DFT results

intermetallic TiNb12Al3 in Pmmm, #47, neutral Al-on-Nb antisite defect (Al_Nb) (site 4 of 5), 32-atom cell, from the pure elements
functional: vdW-DF3-opt2
remark: doubtful: it includes the strain energy of another functional's geometry
E_f: -0.11 eV

scandium tantalum niobium carbide (Sc3TaNb2C6) in C2/m, #12, neutral C monovacancy (V_C) (site 2 of 2), 36-atom cell, from the pure elements
functional: PET-OMat-S (machine-learned potential)
E_f: 0.54 eV

rubidium lithium rhodium hydride (Rb2LiRhH6) in P-3m1, #164, neutral Li monovacancy (V_Li), 60-atom cell, from the pure elements
functional: r²SCAN
E_f: 3.72 eV

HfZr5NbN7 in R3m, neutral Zr vacancy (site 5 of 5), 42-atom cell, from the pure elements
functional: N12
remark: doubtful: it includes the strain energy of another functional's geometry
E_f: 3.51 eV

Zr2Ti3NbN6 in Pmm2, neutral Ti vacancy (site 1 of 3), 48-atom cell, from the pure elements
functional: GGA-PBEsol
E_f: 2.84 eV

lanthanum zinc rhodium germanide (LaZnRhGe2) in I-4m2, #119, neutral Rh monovacancy (V_Rh), 25-atom cell, from the pure elements
functional: SevenNet-l3i5 (machine-learned potential)
E_f: 1.25 eV

intermetallic RuNiCu8Al2 in P3m1, #156, neutral Ru-on-Cu antisite defect (Ru_Cu) (site 8 of 8), 36-atom cell, from the pure elements
functional: GGA-PBEsol
E_f: 0.05 eV

lanthanum zirconium oxide (La6ZrO12) in R-3, #148, neutral O monovacancy (V_O) (next to 4 La), 38-atom cell, from the pure elements
functional: GGA-PBEsol
E_f: -0.38 eV

Ga2BP3 in P3m1, neutral B vacancy (site 1 of 2), 48-atom cell, from the pure elements
functional: SevenNet-0+D3(BJ) (machine-learned potential)
E_f: 0.76 eV

hafnium titanium vanadium nitride (Hf3Ti2VN6) in P3m1, #156, neutral Ti monovacancy (v_Ti) (site 2 of 2), 48-atom cell, from the pure elements
functional: MACE-MPA-0 (machine-learned potential)
E_f: 3.47 eV

scandium silver gallium sulfide (ScAg2GaS4) in I-4, #82, neutral Ag interstitial (Ag_i), 32-atom cell, from the pure elements
functional: PET-MAD-S 1.6+D3(BJ) (machine-learned potential)
E_f: 1.04 eV

tantalum ruthenium silicide (TaRuSi) in Pnma, #62, neutral Si monovacancy (V_Si), 24-atom cell, from the pure elements
functional: HSE
remark: doubtful: it includes the strain energy of another functional's geometry
E_f: 4.27 eV

INU, neutral N monovacancy (V_N) in a sheet, 24-atom cell, from the pure elements
functional: r²SCAN
E_f: 3.37 eV

GeSi5 in R3, neutral Si vacancy (site 5 of 6), 48-atom cell, Si-rich
functional: LDA
remark: doubtful: it includes the strain energy of another functional's geometry
E_f: 3.29 eV

HfO8SiSn2 in Immm, #71, neutral Hf-on-Sn antisite defect (Hf_Sn), 24-atom cell, from the pure elements
functional: r²SCAN
remark: doubtful
E_f: -5.82 eV

Si3GeSn2 in P3m1, neutral Si-on-Sn antisite (site 4 of 4), 36-atom cell, from the pure elements
functional: HSE
remark: doubtful: it includes the strain energy of another functional's geometry
E_f: -0.18 eV

intermetallic Ti3Ta2Nb2Ru7 in Pm, #6, neutral Ru monovacancy (V_Ru) (site 2 of 7), 28-atom cell, from the pure elements
functional: BEEF-vdW
remark: doubtful: it includes the strain energy of another functional's geometry
E_f: 1.98 eV

intermetallic Sr2Ir3AgSn4 in P-4m2, #115, neutral Sn monovacancy (V_Sn) (site 2 of 3), 30-atom cell, from the pure elements
functional: HSE
remark: doubtful: it includes the strain energy of another functional's geometry
E_f: 2.90 eV

barium calcium ruthenium oxide (Ba2CaRuO6) in I4/m, #87, neutral Ca-on-Ba antisite defect (Ca_Ba), 30-atom cell, from the pure elements
functional: MACE-MPA-0 (machine-learned potential)
remark: not the ground state
E_f: 0.43 eV

GeHfO4 in Cmmm, #65, neutral Hf-on-Ge antisite defect (Hf_Ge), 24-atom cell, from the pure elements
functional: r²SCAN
remark: doubtful
E_f: -5.96 eV

zirconium nitride (Zr5N2) in P-1, #2, neutral Zr monovacancy (V_Zr) (site 1 of 3), 28-atom cell, N-rich
functional: HSE
remark: doubtful: it includes the strain energy of another functional's geometry
E_f: 2.51 eV

calcium ruthenium phosphide (CaRu6P4) in P-6m2, #187, neutral N interstitial (N_i), 33-atom cell, from the pure elements
functional: PET-MAD-S 1.6 (machine-learned potential)
E_f: 1.59 eV

Ga3In5S3Se5 in P3m1, #156, neutral S-on-Ga antisite defect (S_Ga) (site 3 of 3), 48-atom cell, from the pure elements
functional: rVV10
E_f: 2.04 eV

intermetallic CuAl7 in P4/mmm, #123, neutral Cu-on-Al antisite defect (Cu_Al) (site 3 of 4), 32-atom cell, Al-rich
functional: r²SCAN
remark: doubtful
E_f: 0.26 eV